With PBEsol on r²SCAN geometries, we obtain for a recoiling B atom in BN [F-43m] (bonded to 4 N, 184-atom cell at 0 K, kicked along [-1 1 0.2], 43° from pointing at a bonded neighbour, on a line that passes 0.3 Å from the B atom 2.5 Å ahead, one trajectory after a recoil of 117 eV) (remark: not checked against measurements) a potential energy over the perfect crystal's (at the trajectory's highest frame) of 82.30 eV.

Calculations on a recoiling Si atom in Si2N2O (in sinoite (c < b < a), an atom bonded to 3 N and 1 O in a 200-atom cell at 0 K, recoiling along [-0.25 0.69 1], 46° off-bond, 0.5 Å from the O atom 3.3 Å ahead, one 46.9 eV recoil event) with DFT (r2SCAN) (remark: not checked against measurements) yield a potential energy over the perfect crystal's (at the trajectory's highest frame) of 35.39 eV.

With r²SCAN molecular dynamics, we obtain for a recoiling Ga atom in GaN [P63mc] (wurtzite structure, bonded to 4 N, 192-atom cell at 0 K, kicked about 3° off [11-20], 33° from pointing at a bonded neighbour, on a line that passes 0.2 Å from the Ga atom 3.2 Å ahead, one trajectory after a recoil of 74 eV) (remark: the pseudopotentials are a few % off in the closest collision) a potential energy over the perfect crystal's (at 651.34 fs) of 19.87 eV.

With PBEsol on r²SCAN geometries, we obtain for a recoiling Mo atom in MoS2 (polytype 2H, knock-on atom with 6 bonds to S, 150-atom box at 0 K, r2SCAN+rVV10 cell parameters, knock-on direction roughly 3° from [0001] and 48° away from heading toward a bonded neighbor, S atom 4.7 Å ahead lying 0.2 Å off the launch axis, initial kinetic energy 15.7 eV, one simulation) (remark: not checked against measurements) a potential energy over the perfect crystal's (at the trajectory's highest frame) of 11.83 eV.

Calculations on a recoiling Al atom in AlAs [F-43m] (bonded to 4 As, 144-atom cell at 0 K, kicked about 3° off [100], 53° from pointing at a bonded neighbour, on a line that passes 1.8 Å from the As atom 4.3 Å ahead, one trajectory after a recoil of 24.8 eV) with r²SCAN molecular dynamics yield a potential energy over the perfect crystal's (at 36.62 fs) of 15.15 eV, a potential energy over the perfect crystal's (at 53.39 fs) of 11.48 eV, a potential energy over the perfect crystal's (at 81 fs) of 15.87 eV, a potential energy over the perfect crystal's (at 123.14 fs) of 17.37 eV, a potential energy over the perfect crystal's (at 180.36 fs) of 14.11 eV and a potential energy over the perfect crystal's (at 272.59 fs) of 11.59 eV.

With r²SCAN molecular dynamics, we obtain for a recoiling As atom in InGaAs2 (zinc blende, CuAu-type order, NN shell 2 Ga + 2 In, N = 144 atoms, 0 K, recoil at ~3° to [1-1-1] and 66° to the nearest bond, impact parameter 2.3 Å w.r.t. the As atom 3.7 Å ahead, one trajectory, E_recoil = 10.9 eV) a potential energy over the perfect crystal's (at 7.28 fs) of 0.52 eV, a potential energy over the perfect crystal's (at 9.45 fs) of 0.78 eV, a potential energy over the perfect crystal's (at 13.89 fs) of 1.33 eV, a potential energy over the perfect crystal's (at 18.46 fs) of 1.81 eV, a potential energy over the perfect crystal's (at 27.96 fs) of 2.55 eV and a potential energy over the perfect crystal's (at 40.54 fs) of 3.79 eV.

With DFT (r2SCAN), we obtain for a recoiling Al atom in AlSb [F-43m] (bonded to 4 Sb, 144-atom cell at 0 K, kicked along [0.27 -0.77 1], 48° from pointing at a bonded neighbour, on a line that passes 1.1 Å from the Al atom 4.2 Å ahead, one trajectory after a recoil of 9.95 eV) (remark: not checked against measurements) a potential energy over the perfect crystal's (at the trajectory's highest frame) of 8.24 eV.

Calculations on a recoiling Se atom in WSe2 (2H polytype, bonded to 3 W, 150-atom cell at 0 K, at r2SCAN+rVV10's lattice, kicked along [-1 0.24 0.76 0.03], 38° from pointing at a bonded neighbour, on a line that passes 1.0 Å from the Se atom 3.1 Å ahead, one trajectory after a recoil of 27.1 eV) with r²SCAN molecular dynamics yield a potential energy over the perfect crystal's (at 5.48 fs) of 1.39 eV, a potential energy over the perfect crystal's (at 8.34 fs) of 3.39 eV, a potential energy over the perfect crystal's (at 12.93 fs) of 7.80 eV, a potential energy over the perfect crystal's (at 18.13 fs) of 11.21 eV, a potential energy over the perfect crystal's (at 28.34 fs) of 11.56 eV and a potential energy over the perfect crystal's (at 42.79 fs) of 9.78 eV.

With RPBE on r²SCAN geometries, we obtain for a recoiling Te atom in Sb2Te3 (tetradymite structure, primary knock-on with 3 Sb bonds, 140 atoms at 0 K, r2SCAN+rVV10 cell, initial momentum along [-0.48 1 -0.52 -0.01], 46° from the nearest bonded neighbour, 0.2 Å impact parameter on the Te atom 4.3 Å ahead, recoil energy 14.3 eV, single run) (remark: not checked against measurements) a potential energy over the perfect crystal's (at the trajectory's highest frame) of 9.57 eV.